Compound	System	Theory	Remark	Oxygen K-edge absorption threshold shift ΔE relative to the same atom in the absence of the defect [eV]	O K-edge absorption centroid shift relative to the same atom without the defect [eV]
a-InGaZnO4 at a low density of 4.75 g/cm³	O atom (of a hydroxyl; neighbours In at 2.12 Å (which has 5 O), In at 2.40 Å (5 O); H at 0.979 Å; 0.98 Å from the defect) at interstitial H (charge +1; as a hydroxyl; nearest metals In at 2.6 Å, In at 2.6 Å, In at 3.0 Å, Ga at 3.0 Å and Zn at 3.3 Å)	r2SCAN with a full core hole	such values missed their lab check; a learned potential made the glass	1.63	0.67